Crystal  Case  Functional  Remark  Out-of-plane polarization in the film's middle as a share of the bulk's [%]
a shorted capacitor of wurtzite Al0.67Sc0.33N (0001) between Ti-ended TiN(111) electrodes  8 cation planes thick, ordered alloy with zigzag chains of the rarer cation, rock-salt TiN strained to fit the film, single domain, with 1/3 F added for each outermost cation at its top interface, polarized away from the top interface  r2SCAN+rVV10  not checked against measurements; the electrode is strained by up to 5.6%; an interface reacted; a band edge is near the Fermi level in r2SCAN+rVV10, so carriers may spill into the film  106
short-circuited ZrB2(0001)/Zn0.67Mg0.33O(0001)/ZrB2(0001) capacitor with a wurtzite film and Zr-terminated electrodes  8 cation planes thick, ordered alloy with zigzag chains of the rarer cation, AlB2-type ZrB2 strained to fit the film, single domain  r2SCAN+rVV10  not checked against measurements; an interface reacted; carriers spilled into the film in r2SCAN+rVV10, so barriers and fields reflect a pinned band edge, not the interface  102
shorted capacitor of polar (Pca21) Hf0.5Zr0.5O2 (001) on Ti-ended TiN(111) and under Pd(111)  8 cation planes thick, ordered alloy, rock-salt TiN and fcc Pd strained to fit the film, abrupt single-domain model, polarization counted from cubic fluorite, polarized toward the top interface  r2SCAN+rVV10  not checked against measurements; the top electrode is strained by up to 5.4%  134
w-Al0.67Sc0.33N(0001) capacitor (Mo(110) electrodes, shorted, V = 0)  8 cation planes thick, ordered alloy with zigzag chains of the rarer cation, bcc Mo strained to fit the film, abrupt single-domain model, with Al in place of the metal of the electrode's first plane at its top interface, polarized toward the top interface  r2SCAN+rVV10  not checked against measurements; an electrode reconstructed  102
short-circuited Ru(0001)/wurtzite Al0.67Sc0.33N(0001)/Ru(0001) capacitor  8 cation planes thick, ordered alloy with zigzag chains of the rarer cation, hcp Ru strained to fit the film, abrupt single-domain model, with 1/3 N removed for each outermost cation at its top interface, polarized away from the top interface  r2SCAN+rVV10  not checked against measurements  103
short-circuited TiC(110)/Hf0.5Zr0.5O2(001)/TiC(110) capacitor with a ferroelectric Pca2_1 film  8 cation planes thick, ordered alloy, rock-salt TiC strained to fit the film, single domain, polarization counted from cubic fluorite  r2SCAN+rVV10  not checked against measurements; an electrode reconstructed; an interface reacted  88
ferroelectric o-phase (Pca21) Hf0.5Zr0.5O2 (001) layer between two grounded Mo (110) contacts  8 cation planes thick, ordered alloy, bcc Mo strained to fit the film, abrupt single-domain model, polarization counted from cubic fluorite, with Ti in place of the metal of the electrode's first plane at its top interface, polarized toward the top interface  r2SCAN+rVV10  not checked against measurements; a band edge is near the Fermi level in r2SCAN+rVV10, so carriers may spill into the film  78
TiC/ZnO/TiC stack in short circuit ((0001)-oriented wurtzite film, C-terminated (111) electrodes)  8 cation planes thick, rock-salt TiC strained to fit the film, abrupt single-domain model  r2SCAN+rVV10  not checked against measurements; the electrode is strained by up to 5.7%; an electrode reconstructed; a band edge is near the Fermi level in r2SCAN+rVV10, so carriers may spill into the film  103